First-principles data

DFT (r2SCAN) run on low-density a-InGaZnO4 model with ρ = 5.53 g·cm⁻³, Ga atom (bonded to 4 O; 3.92 Å from the defect) at an O vacancy holding one H (charge -1; as H on metal; the missing O was bonded to 1 In, 1 Ga and 2 Zn; nearest metals Ga at 1.9 Å, Zn at 2.0 Å, In at 2.2 Å, Zn at 2.7 Å and Ga at 3.5 Å) (remark: such values missed their lab check; a learned potential made the glass; it may ionize in a larger cell; metals trap two of the electrons, and in HSE06 such forms are almost never as stable as charge +1) finished: ⁷¹Ga C_Q = 10.9 MHz, η (EFG) = 0.67